Calculated properties

clean NiAl(110), surface Al atom (bonded to 6 Ni and 2 Al, and to N of the adsorbate; 0.3 Å above the adsorbate-free surface's top heavy atom; one of 2 alike) beside intact adsorbed Al(NMe2)3, surface coverage 1.08 nm⁻² | r2SCAN+rVV10 | d_min(Al–Ni) 2.53 Å | distance from Al to its farthest bonded Ni neighbor 2.81 Å | min. Al-Al bond distance 2.89 Å | maximum Al–Al bond length 2.90 Å | surface–adsorbate Al–N bond length 2.04 Å